We ran BEEF-vdW (VASP) on oxygen adsorbed on Zr(0001) after dosing 300 L O₂ at 600 K and found that its differential E_ads(O) at final coverage is -4.60 eV and its adsorption energy averaged over all adsorbed O atoms is -5.37 eV. We ran the mean of r²SCAN and BEEF-vdW on oxygen on Pd_ML/Ru(0001) exposed to 1 L O₂ at 700 K and found that its differential E_ads(O) at final coverage is -0.77 eV and its adsorption energy averaged over all adsorbed O atoms is -0.76 eV. We ran PET-MAD (a learned potential) on oxygen on Pt_ML/Ru(0001) exposed to 3 L O₂ at 350 K and found that its differential E_ads(O) at final coverage is -0.79 eV and its adsorption energy averaged over all adsorbed O atoms is -1.24 eV. We ran r²SCAN (VASP) on oxygen on Pd_ML/Au(111) exposed to 300 L O₂ at 600 K and found that its differential E_ads(O) at final coverage is -1.45 eV and its adsorption energy averaged over all adsorbed O atoms is -1.47 eV.